First-principles data

Formula; Symmetry; Method; Formation energy [eV/atom]
gold bismuth telluride (AuBi4Te2); #160; r2SCAN+D4; -0.1
KTh2Te3; P-3m1; r²SCAN; -1.4
magnesium iron titanium nitride (Mg2FeTi3N6); #74; r²SCAN; -1.3
MgTaNb2 intermetallic; #67; r²SCAN; 0.1